Calculated properties

crystal & space group & system & method & remark & result \\
\hline
ZrSn$_{2}$Se$_{6}$ & No. 163 & - & optB88-vdW & - & electronic DOS in a window of about ±0.4 eV centered on the Fermi energy 0.367 states/eV per atom \\
MgLaRu & No. 157 & neutral Ru vacancy (next to 6 La and 3 Mg), 27 atoms/cell & r2SCAN+D3(BJ)-ATM & - & electronic DOS in a window of about ±0.4 eV centered on the Fermi energy 0.540 states/eV per atom \\
Ti$_{4}$CSb$_{2}$P & No. 164 & neutral C vacancy, 32 atoms/cell & SCAN+rVV10 & - & electronic DOS in a window of about ±0.4 eV centered on the Fermi energy 0.627 states/eV per atom \\
La$_{2}$FeAlO$_{6}$ & No. 87 & neutral Fe vacancy, 40 atoms/cell & GGA-PBEsol & not the ground state & average outward movement of the atoms coordinating the defect site 0.115 Å; maximum atomic displacement in the host lattice 0.173 Å \\
Ru$_{2}$SnPb$_{3}$ & No. 42 & - & HSE & - & electronic DOS in a window of about ±0.4 eV centered on the Fermi energy 0.532 states/eV per atom; Voigt–Reuss–Hill shear modulus 51.89 GPa; Young's modulus E in the Hill approximation 135.0 GPa; largest normal-mode wavenumber at the simulation cell's Brillouin-zone center 198.8 cm-1; mixing energy relative to RuSn$_{2}$ and RuPb$_{2}$ in the I4/mcm structure 13.54 meV/atom; Poisson's ratio (Hill) 0.301 \\
Au$_{5}$Zn$_{2}$Al$_{2}$ & No. 12 & (010) surface plane, film thickness 4.4 Å & GGA-PBEsol & - & electronic DOS in a window of about ±0.2 eV centered on the Fermi energy 0.352 states/eV per atom \\
LaYPt2 & Amm2 & - & optB88-vdW & - & electronic DOS in a window of about ±0.4 eV centered on the Fermi energy 0.678 states/eV per atom \\
MgZnCd4S2Se4 & Cm & - & GGA-PBEsol & - & electron band mass 0.10 m₀ \\
MnFe$_{2}$Co$_{3}$Ni$_{4}$ & No. 25 & - & r²SCAN & - & electronic DOS in a window of about ±0.4 eV centered on the Fermi energy 0.761 states/eV per atom; spin polarization near the Fermi level -61.90 %; max. atomic spin moment m$_{s}$ 3.491 Bohr magnetons \\
LiCaAlN$_{2}$ & No. 14 & Ca-site In, site fraction 1/8 & GGA-PBEsol & doubtful & total spin moment m$_{s}$ of the cell 0.333 Bohr magnetons; max. atomic spin moment m$_{s}$ 0.051 Bohr magnetons \\
Ba4Au3Al & Pmm2 & neutral Ba vacancy (site 3 of 4), 32-atom cell, from the pure elements & MACE-MPA-0 (machine-learned potential) & - & defect formation enthalpy ΔH$_{f}$ 1.4 eV \\
W$_{3}$MoS$_{2}$Se$_{6}$ & No. 8 & W-site Nb (next to 6 Se), site fraction 1/6 & HSE06+D3(BJ) & - & theoretical largest gap near E$_{F}$ 0.662 eV; theoretical ε(lowest unoccupied) − ε(highest occupied) 0.000 eV \\
BaHOCl & Pnma & (010) surface, 4.8 Å film & GGA-PBEsol & - & electron affinity 1.4 eV \\
U$_{3}$Pt$_{3}$Sn$_{4}$ & No. 220 & - & PBEsol+D3(BJ) & not the ground state & electronic DOS in a window of about ±0.4 eV centered on the Fermi energy 1.973 states/eV per atom; spin polarization near the Fermi level 44.29 %; max. atomic spin moment m$_{s}$ 0.861 Bohr magnetons \\
LaRhP & I41md & - & PET-MAD-S 1.6 (machine-learned potential) & - & formation enthalpy -1.4 eV/atom \\
Fe$_{2}$Ge$_{8}$As$_{3}$P$_{5}$ & No. 1 & - & r²SCAN & - & theoretical density 5.468 g/cm³; average nearest-neighbor distance ⟨d$_{NN}$⟩ 2.336 Å; lattice parameter along the a axis 6.288 Å; unit-cell parameter b 6.505 Å; c 8.895 Å; Ge–neighbour distance averaged over the 4 closest atoms 2.401 Å \\
Sc$_{4}$Pd$_{2}$Ag & No. 166 & (0001) surface plane, film thickness 7.4 Å & HSE & - & E$_{vac}$ − E$_{F}$ 2.8 eV \\
Ti$_{2}$VC$_{3}$ & No. 139 & C-site N (next to 5 Ti and 1 V), 6.67% N substitution & rVV10 & - & electronic DOS in a window of about ±0.4 eV centered on the Fermi energy 0.392 states/eV per atom \\
BeCdSe$_{2}$ & No. 26 & (010) surface plane, film thickness 7.0 Å & SCAN+rVV10 & - & theoretical E$_{g}$ (direct) 2.326 eV \\
CaCu2Zn9 & P6/mmm & In substituting for Zn (8-fold site), 1 in 27 & r2SCAN+D3(BJ) & - & substitution energy -0.2 eV \\
Sc3RuCoAlGa3 & P-6 & - & LDA & doubtful: it includes the strain energy of another functional's geometry & mixing energy relative to Sc$_{3}$RuCoGa$_{4}$ and Sc$_{3}$RuCoAl$_{4}$ in the P$\bar{6}$ structure 30.98 meV/atom \\
Sr$_{2}$Cu$_{3}$O$_{5}$ & No. 65 & Sr-site In, site fraction 1/8 & PET-OMAD-S (machine-learned potential) & - & substitution energy 3.5 eV \\
BeCu$_{2}$I$_{4}$ & No. 121 & neutral native Be interstitial, 35-atom supercell, referenced to the pure elements & PET-OMat-S+D3(BJ) (machine-learned potential) & - & defect formation enthalpy ΔH$_{f}$ 2.0 eV \\
MgSc5Se6 & C2/m & (010) surface, 11.5 Å film & GAM & doubtful: it includes the strain energy of another functional's geometry & surface formation energy 0.6 J m⁻² \\